[r2SCAN+rVV10] zinc nitride (Zn3N2) (Ia-3): γ_(001) for the most stable termination = 1.467 J/m^2
[r2SCAN+rVV10] PbSr4As4 (P-43n): γ_(001) for the most stable termination = 0.526 J/m^2
[r2SCAN+rVV10] zinc-blende beryllium polonide (F-43m): γ_(001) for the most stable termination = 0.477 J/m^2
[r²SCAN] TlNbHf2 (P4/mmm), face: (0 0 1): γ_(001) for the most stable termination = 0.66 J/m^2, work function Φ of the (001) surface (lowest-energy termination) = 3.60 eV
[r2SCAN+rVV10] pyrochlore Y2Ti2O7 (Fd-3m): γ_(001) for the most stable termination = 1.58 J/m^2
[r²SCAN] GaZn2CuTe4 (I-42m), face: (0 0 1): γ_(001) for the most stable termination = 0.39 J/m^2
[r2SCAN+rVV10] stannite-type copper zinc silicon sulfide, face: (0 0 1): γ_(001) for the most stable termination = 0.68 J/m^2
[r2SCAN+rVV10] stannite CuZn2GaSe4 (I-42m): γ_(001) for the most stable termination = 0.676 J/m^2
[r2SCAN+rVV10] bismuth oxytelluride (Bi2O2Te) (I4/mmm): γ_(001) for the most stable termination = 0.648 J/m^2
[r2SCAN+rVV10] chalcopyrite-type zinc tin phosphide, face: (0 0 1): γ_(001) for the most stable termination = 0.89 J/m^2
[r2SCAN+rVV10] IrSbTe (P213): γ_(001) for the most stable termination = 0.961 J/m^2
[r²SCAN] Sc2Ba3O6 (I4/mmm): γ_(001) for the most stable termination = 0.375 J/m^2
[r²SCAN] Al4Ba (I4/mmm), face: (0 0 1): γ_(001) for the most stable termination = 0.45 J/m^2, work function Φ of the (001) surface (lowest-energy termination) = 2.00 eV
[r²SCAN] Ga2ZnGeN4 (I-42m): γ_(001) for the most stable termination = 2.003 J/m^2
[r2SCAN+rVV10] Ag2BaGeS4 (I-42m): γ_(001) for the most stable termination = 0.499 J/m^2
[r²SCAN] Ag2RaGeS4 (I-42m): γ_(001) for the most stable termination = 0.341 J/m^2
[r²SCAN] hexagonal Pd2Ge, face: (0 0 1): γ_(001) for the most stable termination = 1.28 J/m^2, work function Φ of the (001) surface (lowest-energy termination) = 4.43 eV
[r2SCAN+rVV10] chalcopyrite silver aluminum telluride: γ_(001) for the most stable termination = 0.502 J/m^2
[r2SCAN+rVV10] PdNi2Sb6 (P-31m), face: (0 0 1): γ_(001) for the most stable termination = 0.73 J/m^2
[r²SCAN] zinc-blende beryllium sulfide: γ_(001) for the most stable termination = 1.21 J/m^2
[r²SCAN] Hf3Sb (I-4), face: (0 0 1): γ_(001) for the most stable termination = 1.33 J/m^2, work function Φ of the (001) surface (lowest-energy termination) = 4.64 eV
[r2SCAN+rVV10] CuAlTe2 (I-42d): γ_(001) for the most stable termination = 0.499 J/m^2
[r²SCAN] FeLaGe (P-1), face: (0 0 1): γ_(001) for the most stable termination = 0.72 J/m^2, work function Φ of the (001) surface (lowest-energy termination) = 2.63 eV
[r²SCAN] chalcopyrite CuGaS2 (I-42d), face: (0 0 1): γ_(001) for the most stable termination = 0.849 J/m^2
[r2SCAN+rVV10] AgBaSeF (P4/nmm): γ_(001) for the most stable termination = 0.793 J/m^2
[r²SCAN] CaHgO2 (R-3m), face: (0 0 1): γ_(001) for the most stable termination = 1.50 J/m^2
[r2SCAN+rVV10] HgAg2Ca2 (C2/m), face: (0 0 1): γ_(001) for the most stable termination = 0.77 J/m^2, work function Φ of the (001) surface (lowest-energy termination) = 2.93 eV
[r²SCAN] Sr2Nb5O9 (P4/mmm), face: (0 0 1): γ_(001) for the most stable termination = 0.92 J/m^2, work function Φ of the (001) surface (lowest-energy termination) = 2.99 eV
[r²SCAN] CaSeO4 (I41/a): γ_(001) for the most stable termination = 0.496 J/m^2
[r²SCAN] CuSrF4 (I4/mcm), face: (0 0 1): γ_(001) for the most stable termination = 0.53 J/m^2
[r2SCAN+rVV10] Sr4SnAs4 (P-43n): γ_(001) for the most stable termination = 0.592 J/m^2
[r2SCAN+rVV10] AgCaSeF (P4/nmm): γ_(001) for the most stable termination = 0.876 J/m^2